Relaxed structures from a DFT study of the aqueous cleavage of the Ge-O bond of GeH(SiH3)2-OH (a cluster model of SiGe) by HCl; 3 further explicit waters, its parts already together

They can include metastable forms and fragments. Learned potentials proposed many of the starting structures.

The reactants' complex (1 Cl, 1 Ge, 15 H, 4 O and 2 Si atoms, singlet), relaxed in B3LYP-D4 in a continuum of water:
23
pbc="F F F"
Si -0.258 1.873 -1.249
Ge 1.661 0.696 -0.415
Si 2.781 1.585 1.51
O 0.991 -0.975 0.244
Cl -3.455 -0.632 1.305
O -0.547 -0.702 2.262
O -2.689 -1.394 -1.598
O -0.182 -2.345 -1.532
H -0.909 1.08 -2.319
H 0.202 3.177 -1.789
H -1.205 2.094 -0.13
H 2.605 0.181 -1.514
H 1.787 1.761 2.597
H 3.368 2.895 1.139
H 3.847 0.648 1.941
H 0.515 -1.564 -0.468
H -2.945 -1.112 -0.682
H 0.358 -0.879 1.054
H -1.126 -2.022 -1.569
H -0.359 0.153 2.681
H -2.71 -0.58 -2.125
H -1.497 -0.649 1.969
H -0.234 -3.288 -1.312

The products' complex (1 Cl, 1 Ge, 15 H, 4 O and 2 Si atoms, singlet), relaxed in B3LYP-D4 in a continuum of water:
23
pbc="F F F"
Si 0.286 -1.553 1.44
Ge -1.773 -1.472 0.221
Si -1.674 -1.472 -2.171
O -0.83 1.025 -0.238
Cl -2.698 -3.522 0.7
O 1.433 1.179 -1.703
O 0.434 2.342 1.842
O 2.828 1.912 0.546
H 1.386 -1.02 0.601
H 0.174 -0.741 2.678
H 0.584 -2.961 1.803
H -2.857 -0.567 0.826
H -2.199 -2.754 -2.703
H -0.261 -1.31 -2.596
H -2.479 -0.348 -2.712
H -1.527 1.564 -0.643
H 2.025 2.054 1.107
H -0.05 1.085 -0.853
H 1.682 0.286 -1.986
H -0.12 1.88 1.168
H 0.309 1.837 2.66
H 2.033 1.391 -0.945
H 3.292 1.167 0.957

An intermediate (1 Cl, 1 Ge, 15 H, 4 O and 2 Si atoms, singlet), relaxed in B3LYP-D4 in a continuum of water:
23
pbc="F F F"
Si -0.822 -0.111 -1.848
Ge -0.193 1.178 0.065
Si -1.555 2.977 0.849
O -1.763 -0.128 1.45
Cl 1.476 2.437 -1.076
O 3.216 -0.322 -0.892
O -0.51 -2.502 1.476
O 1.56 -2.454 -0.301
H 0.395 -0.558 -2.567
H -1.645 -1.286 -1.47
H -1.614 0.771 -2.743
H 0.771 0.544 1.073
H -1.263 3.226 2.284
H -1.278 4.209 0.069
H -2.985 2.611 0.698
H -1.346 -1.032 1.495
H 2.773 0.547 -0.947
H 2.111 -1.659 -0.502
H 3.878 -0.215 -0.191
H -2.643 -0.265 1.066
H -0.114 -2.718 2.334
H 1.298 -2.804 -1.166
H 0.252 -2.447 0.845

An intermediate (1 Cl, 1 Ge, 15 H, 4 O and 2 Si atoms, singlet), relaxed in B3LYP-D4 in a continuum of water:
23
pbc="F F F"
Si 0.346 -2.827 0.15
Ge 1.137 -0.572 0.053
Si 0.322 1.085 1.578
O 2.506 -1.239 2.073
Cl 0.74 2.905 -1.954
O 0.232 -0.012 -1.645
O -2.361 2.709 -1.478
O -2.353 -0.011 -1.494
H 1.487 -3.757 -0.035
H -0.272 -3.056 1.479
H -0.664 -3.052 -0.914
H 2.551 -0.362 -0.5
H 0.049 0.422 2.878
H 1.341 2.144 1.771
H -0.933 1.673 1.056
H 2.054 -1.637 2.834
H -1.39 2.853 -1.598
H 3.226 -1.853 1.859
H -0.786 -0.071 -1.596
H -2.559 3.083 -0.605
H -2.638 -0.359 -0.635
H 0.432 0.959 -1.842
H -2.47 0.974 -1.433

A reactant or product on its own (1 Cl, 1 Ge, 7 H and 2 Si atoms, singlet), relaxed in B3LYP-D4 in a continuum of water:
11
pbc="F F F"
Si -1.424 -0.244 -1.519
Ge -0.476 -0.119 0.677
Si 1.791 0.625 0.892
Cl -0.378 -2.273 1.327
H -2.747 -0.912 -1.44
H -0.512 -1.033 -2.383
H -1.58 1.126 -2.069
H -1.425 0.514 1.713
H 1.879 2.059 0.517
H 2.231 0.441 2.297
H 2.641 -0.186 -0.013
